We ran HSE06+D3 on O1-NiO2 (P-3m1, trigonal) (-1.6% strain applied along the [1-100] axis) (remark: doubtful: two programs disagree under rVV10) and found that its theoretical Eg^dir is 2.868 eV.
We ran PET-OMat-S+D3(BJ) (machine-learned potential) on cubic RuNbP (F-43m, cubic) and found that its average volume per atom is 16 Å³ per atom.
We ran G0W0+BSE on ScGaO3 (R-3) and found that its binding energy Eb of the lowest-energy direct exciton is 0.837 eV, its lowest dipole-allowed exciton energy is 6.068 eV and its refractive index n at 589 nm with electron-hole interaction is 2.023.
We ran PBEsol on RbTaSCl4 (C2) (+2% biaxial strain in the (010) plane, other dimensions held) (remark: without LO-TO splitting) and found that its maximum zone-center phonon frequency (no LO-TO splitting) is 464 cm⁻¹.